Relaxed structures from a DFT study of Ta at the Σ5 (210)[001] symmetric tilt grain boundary in bcc W

They can include metastable forms and reference structures, such as a clean host or a free molecule. Learned potentials proposed many of the starting structures, and made any amorphous part.

A bicrystal and its third vector (TaW145), relaxed in r2SCAN:
146
Lattice="12.676 0 -0.0002 0 7.0861 0.0004 -0.0004 0.0014 26.4762" pbc="T T T"
W 3.17 1.665 0.002
W 10.774 1.758 0.139
W 0.669 1.754 0.318
W 5.542 4.137 1.034
W 2.363 4.177 1.058
W 8.751 4.185 1.052
W 11.906 4.214 1.065
W 7.13 6.473 1.429
W 4.011 6.43 1.459
W 10.298 6.397 1.515
W 0.829 6.365 1.567
W 5.561 1.446 2.297
W 8.791 1.419 2.39
W 2.383 1.4 2.483
W 11.904 1.386 2.521
W 0.8 3.534 3.139
W 3.967 3.549 3.105
W 10.339 3.549 3.122
W 7.159 3.552 3.092
W 5.569 5.705 3.705
W 8.738 5.699 3.742
W 2.397 5.685 3.769
W 11.905 5.681 3.788
W 0.813 0.699 4.535
W 3.991 0.703 4.484
W 7.151 0.709 4.458
W 10.317 0.703 4.513
W 2.398 2.838 5.241
W 5.568 2.843 5.183
W 8.739 2.841 5.206
W 11.906 2.841 5.262
W 0.814 4.969 5.919
W 3.983 4.968 5.884
W 7.151 4.972 5.869
W 10.322 4.971 5.901
W 5.568 0.007 6.579
W 8.737 0.006 6.602
W 2.399 7.083 6.63
W 11.907 7.082 6.653
W 3.983 2.118 7.334
W 7.152 2.122 7.315
W 0.813 2.121 7.362
W 10.323 2.121 7.352
W 5.568 4.249 7.972
W 2.401 4.251 8.027
W 8.735 4.252 7.991
W 11.908 4.25 8.05
W 3.98 6.385 8.722
W 7.151 6.391 8.698
W 10.327 6.387 8.748
W 0.814 6.385 8.785
W 5.57 1.408 9.446
W 2.406 1.396 9.485
W 8.73 1.404 9.462
W 11.9 1.391 9.52
W 0.821 3.532 10.148
W 4.005 3.541 10.112
W 10.3 3.542 10.127
W 7.14 3.557 10.095
W 5.57 5.702 10.717
W 8.719 5.69 10.749
W 2.471 5.658 10.847
W 11.87 5.63 10.929
W 3.963 0.691 11.721
W 7.166 0.728 11.668
W 10.343 0.664 11.77
Ta 0.791 0.613 11.867
W 2.432 2.915 12.193
W 5.573 2.877 12.172
W 8.7 2.913 12.181
W 11.863 2.971 12.214
W 7.023 5.339 12.917
W 4.461 5.334 13.11
W 9.523 5.429 13.23
W 1.934 5.306 13.396
W 12.024 5.336 13.552
W 0.766 2.873 14.305
W 3.928 2.902 14.297
W 10.303 2.919 14.302
W 7.129 2.956 14.274
W 5.547 0.621 14.672
W 8.659 0.658 14.699
W 2.38 0.701 14.77
W 11.834 0.73 14.811
W 7.108 5.644 15.533
W 3.885 5.675 15.639
W 10.286 5.691 15.72
W 0.767 5.711 15.763
W 5.513 3.539 16.335
W 8.703 3.542 16.348
W 2.334 3.545 16.366
W 11.872 3.56 16.382
W 7.102 1.386 16.947
W 0.766 1.413 17.033
W 3.933 1.395 16.989
W 10.275 1.407 17.013
W 5.522 6.383 17.701
W 8.681 6.389 17.724
W 2.355 6.389 17.756
W 11.858 6.393 17.776
W 7.103 4.25 18.426
W 0.766 4.252 18.505
W 3.932 4.251 18.451
W 10.274 4.254 18.481
W 2.35 2.121 19.146
W 5.521 2.121 19.113
W 8.688 2.124 19.126
W 11.858 2.124 19.16
W 3.935 0 19.847
W 7.104 7.085 19.822
W 0.765 0.01 19.898
W 10.273 0.008 19.872
W 2.35 4.971 20.593
W 5.52 4.971 20.56
W 8.688 4.974 20.575
W 11.858 4.974 20.606
W 3.936 2.84 21.237
W 7.104 2.844 21.214
W 0.765 2.845 21.294
W 10.27 2.844 21.268
W 5.521 0.702 21.942
W 2.342 0.705 21.994
W 8.694 0.706 21.964
W 11.859 0.711 22.018
W 3.937 5.688 22.707
W 7.105 5.684 22.688
W 10.272 5.7 22.732
W 0.764 5.708 22.772
W 5.534 3.537 23.338
W 2.367 3.552 23.372
W 8.671 3.552 23.354
W 11.85 3.555 23.385
W 3.951 1.403 23.995
W 7.106 1.388 23.955
W 10.219 1.421 24.083
W 0.772 1.449 24.181
W 5.504 6.368 24.911
W 2.323 6.433 25.018
W 8.712 6.399 24.959
W 11.88 6.474 25.048
W 0.792 4.141 25.443
W 3.971 4.179 25.419
W 7.105 4.216 25.411
W 10.259 4.189 25.424
W 5.67 1.756 26.161
W 8.244 1.76 26.333
